Simulation summary

hydroxylated monoclinic HfO₂(-111) surface (2.3 terminal OH/nm², 2.3 bridging OH/nm²), N atom (in C4H12N2Sn; bonded to 2 C and Sn) of the adsorbed product of the step O-H* + O-Sn(NMe2)3* → (O)2Sn(NMe2)2* + HNMe2 (earlier: Sn(NMe2)4 binds at O-H and loses NMe2 as HNMe2), adsorbed at an areal density of 0.76/nm² by HSE06 ΔSCF on r2SCAN+rVV10 geometries (remark: its lab check passed, but had no case like this; the product may have lower forms) -> BE(N 1s) relative to E_vac of the surface prior to adsorption (single-line experimental calibration) 403.66 eV
bare TiN(100), N atom (in C4H10N; bonded to 2 C, and to Ti of the surface) of the adsorbed product of the step SiH2(NEt2)2 → SiH2(NEt2)* + NEt2*, coverage 0.86 per nm² by RPBE ΔSCF on r2SCAN+rVV10 geometries (remark: its lab check passed, but had no case like this; the program warned about the relaxation's electronic state; the product may have lower forms; the hole is probably overscreened in this small cell) -> N 1s binding energy (referenced to the Fermi level, calibrated to one measured line) 397.80 eV, ΔEB(N 1s) relative to the substrate line 0.58 eV
clean GaN(10-10) slab, surface N atom (bonded to 3 Ga, and to Al of the adsorbate; 0.2 Å above the adsorbate-free surface's top heavy atom; one of 2 alike) beside reacted AlMe2Cl (split into CH3AlCl (on Ga and N) and CH3 (on Ga)), adsorbed at an areal density of 1.01/nm² by HSE06 ΔSCF on r2SCAN+rVV10 geometries (remark: its lab check passed, but had no case like this; other products may be lower) -> BE(N 1s) relative to E_vac of the surface prior to adsorption (single-line experimental calibration) 401.65 eV, ΔEB(N 1s) relative to the substrate line -0.14 eV
amorphous HfO₂ capacitor with TaN(001) electrodes and 4.8 excess O atoms per nm², N atom (bonded to 5 Ta at 2.11 to 2.34 Å and 1 Hf at 2.51 Å; 3.0 Å from the defect's centre; 0.4 Å outside the electrode's outer plane) at H on O's site (1.9 Å into the amorphous HfO2 from the electrode's outer plane) in a stack by PBEsol ΔSCF on r2SCAN geometries (remark: atoms' shifts narrowly missed their lab check; one small model of the interface; the stack has a lower, rebuilt form; includes a wider rearrangement of the stack; atoms move off their sites) -> N 1s BE (vs. EF, calibrated to one measured line) 398.03 eV, N 1s core-electron binding energy (CEBE) minus its mean inside the electrode without the defect -0.27 eV, initial-state N 1s CLS vs. the mean electrode-interior line without the defect -0.25 eV, screening term of ΔBE(N 1s) vs. avg. BE inside the electrode without the defect -0.02 eV
α-cristobalite SiO2(101) with 4.9 single silanols per nm², N atom (in C6H18N3V; bonded to 2 C and V; one of 3 alike) of the adsorbed product of the step O-H* + V(NMe2)4 → O-V(NMe2)3* + HNMe2, coverage 0.61 per nm² by HSE06 ΔSCF on r2SCAN+rVV10 geometries (remark: its lab check passed, but had no case like this; the product may have lower forms) -> BE(N 1s) relative to E_vac of the surface prior to adsorption (single-line experimental calibration) 403.58 eV
clean (0001) surface of β-Si₃N₄, surface N atom (bonded to 2 Si, and to Si of the adsorbate; 0.2 Å below the adsorbate-free surface's top heavy atom) beside the adsorbed product of the step SiCl3* → SiCl2* + Cl* (earlier: Si2Cl6 dissociates at its bond to SiCl3; SiCl3 = trichlorosilyl), adsorbed at an areal density of 0.67/nm² by PBEsol ΔSCF on r2SCAN+rVV10 geometries (remark: its lab check passed, but had no case like this; the surface is metastable, as it has a lower form; the product may have lower forms) -> BE(N 1s) relative to E_vac of the surface prior to adsorption (single-line experimental calibration) 403.65 eV, ΔEB(N 1s) relative to the substrate line 0.84 eV
bare Pd(111) surface, N atom (bonded to 2 C, and to Pd of the surface) of intact adsorbed pyridine, adsorbed at an areal density of 0.95/nm² by PBEsol ΔSCF on r2SCAN+rVV10 geometries (remark: its lab check passed, but had no case like this) -> N 1s binding energy (referenced to the Fermi level, calibrated to one measured line) 397.97 eV
Ru(0001) slab with H adatoms in threefold fcc sites at full monolayer coverage, N atom (in C8H22N2Si; bonded to 2 H, C and Si) of reacted SiH2(NHtBu)2 (turned into C8H23N2Si (with H from the slab, on Ru)), adsorbed at an areal density of 0.63/nm² by RPBE ΔSCF on r2SCAN+rVV10 geometries (remark: its lab check passed, but had no case like this; other products may be lower) -> N 1s binding energy (referenced to the Fermi level, calibrated to one measured line) 400.85 eV
OH/H-terminated Ge(100)-(2×1) (one of each per dimer, all OH on the same side of the dimer row), N atom (in C9H17N2Zr; bonded to 2 C and Zr; accepting an H bond from O; one of 2 alike) of the adsorbed product of the step O-H* + ZrCp(NMe2)3 → O-Zr(C5H5)(NMe2)2* + HNMe2, adsorbed at an areal density of 0.78/nm² by HSE06 ΔSCF on r2SCAN+rVV10 geometries (remark: its lab check passed, but had no case like this; the product may have lower forms) -> BE(N 1s) relative to E_vac of the surface prior to adsorption (single-line experimental calibration) 402.37 eV
SiO₂/4H-SiC stack with (0001) and (000-1) interfaces, added N atom (bonded to 2 H at 1.01 Å and 1 C at 1.47 Å; 0.7 Å into the amorphous SiO2 from the interface at the C face (000-1) of 4H-SiC) at a C dangling bond (backed by three Si) with added NH2 (charge 0; 0.6 Å into the amorphous SiO2 from the interface at the C face (000-1) of 4H-SiC) in a stack by PBEsol ΔSCF on HSE06 geometries (remark: atoms' shifts narrowly missed their lab check; one small model of the interface) -> N 1s CEBE (zero at EV of 4H-SiC, scale calibrated to one measured line) 397.26 eV
bare Co(0001) surface, N atom (bonded to N and O, and to Co of the surface) of intact adsorbed N2O, adsorbed at an areal density of 1.19/nm² by RPBE ΔSCF on r2SCAN+rVV10 geometries (remark: at best metastable, as a reacted form is lower) -> N 1s binding energy (referenced to the Fermi level, calibrated to one measured line) 399.23 eV
hydroxylated hexagonal (wurtzite) ZnO(10-10) with terminal OH at 3.0, bridging OH at 3.0 and H₂O at 3.0 per nm², N atom (in C6H18N3Zr; bonded to 2 C and Zr; one of 3 alike) of the adsorbed product of the step O-H* + Zr(NMe2)4 → O-Zr(NMe2)3* + HNMe2, adsorbed at an areal density of 0.75/nm² by r2SCAN ΔSCF on r2SCAN+rVV10 geometries (remark: its lab check passed, but had no case like this; the product may have lower forms) -> BE(N 1s) relative to E_vac of the surface prior to adsorption (single-line experimental calibration) 402.08 eV
Al₂O₃ (amorphous, 7.2 surface OH per nm²), N atom (bonded to 2 C and Mo) of intact adsorbed Mo(NtBu)2(NMe2)2, adsorbed at an areal density of 0.45/nm² by PBEsol ΔSCF on r2SCAN+rVV10 geometries (remark: its lab check passed, but had no case like this; one small patch, and a learned potential made the glass; the surface is metastable, as it has a lower form; at best metastable, as a reacted form is lower; a bond of the surface opens) -> BE(N 1s) relative to E_vac of the surface prior to adsorption (single-line experimental calibration) 403.77 eV
InGaZnO₄ (amorphous, 6.9 surface OH per nm²), N atom (bonded to H, C and Si) of intact adsorbed SiH2(NHtBu)2, adsorbed at an areal density of 0.43/nm² by PBEsol ΔSCF on r2SCAN+rVV10 geometries (remark: its lab check passed, but had no case like this; one small patch, and a learned potential made the glass; the surface is metastable, as it has a lower form; a bond of the surface opens) -> BE(N 1s) relative to E_vac of the surface prior to adsorption (single-line experimental calibration) 402.57 eV
amorphous Al2O3 on amorphous InGa3Zn2O8, added N atom (bonded to 5 Al at 1.84 to 2.23 Å; 5.4 Å into the amorphous Al2O3 from the interface) at an O vacancy with added N (charge -1; 5.4 Å into the amorphous Al2O3 from the interface) in a stack by r2SCAN ΔSCF on HSE06 geometries (remark: atoms' shifts narrowly missed their lab check; one small model of the interface; includes a wider rearrangement of the stack) -> core-level N 1s binding energy (on a scale that puts the mean O 1s line of the amorphous Al2O3 at 531 eV, calibrated to one measured line of each element) 396.16 eV
bare Rh(111) surface, N atom (bonded to H and 2 C, and to Rh of the surface) of intact adsorbed HNEtMe, adsorbed at an areal density of 1.01/nm² by r2SCAN ΔSCF on r2SCAN+rVV10 geometries (remark: its lab check passed, but had no case like this) -> N 1s binding energy (referenced to the Fermi level, calibrated to one measured line) 399.74 eV
clean AlN(10-10) slab, surface N atom (bonded to 3 Al, and to C of the adsorbate; level with the adsorbate-free surface's top heavy atom) beside intact adsorbed Ru(EtCp)2, adsorbed at an areal density of 0.59/nm² by HSE06 ΔSCF on r2SCAN+rVV10 geometries (remark: its lab check passed, but had no case like this; partly dissociated, with a bond stretched by over 18%) -> BE(N 1s) relative to E_vac of the surface prior to adsorption (single-line experimental calibration) 401.91 eV, ΔEB(N 1s) relative to the substrate line 0.79 eV
hydroxylated hexagonal La₂O₃(0001) (10.0 OH/nm²), N atom (in C6H6N; bonded to H and C, and to 2 La of the surface) of the adsorbed product of the step OH* + aniline → NHPh* + H2O, adsorbed at an areal density of 0.83/nm² by HSE06 ΔSCF on r2SCAN+rVV10 geometries (remark: its lab check passed, but had no case like this; one of several forms of this termination; the surface is metastable, as it has a lower form; the product may have lower forms; a little less sure, as it converged slowly) -> BE(N 1s) relative to E_vac of the surface prior to adsorption (single-line experimental calibration) 400.78 eV
hydroxylated anatase TiO₂ (001) facet with 4.7 singly coordinated OH groups per nm², N atom (bonded to 2 C and Hf, and to Ti of the surface) of intact adsorbed HfCp(NMe2)3, adsorbed at an areal density of 0.78/nm² by r2SCAN ΔSCF on r2SCAN+rVV10 geometries (remark: its lab check passed, but had no case like this; the real surface's full reconstruction is left out; at best metastable, as a reacted form is lower) -> BE(N 1s) relative to E_vac of the surface prior to adsorption (single-line experimental calibration) 403.80 eV
amorphous Al2O3 on amorphous In3GaZn2O8, added N atom (bonded to 1 O at 1.54 Å, 1 Al at 1.89 Å, 1 Ga at 2.04 Å and 1 In at 2.25 Å; 0.1 Å into the amorphous In3GaZn2O8 from the interface) at an O vacancy with added N (charge +1; 0.1 Å into the amorphous In3GaZn2O8 from the interface) in a stack by HSE06 ΔSCF (remark: atoms' shifts narrowly missed their lab check; one small model of the interface) -> N 1s core-electron binding energy (CEBE) relative to Ev of amorphous In₃GaZn₂O₈, after one-point calibration to experiment 397.14 eV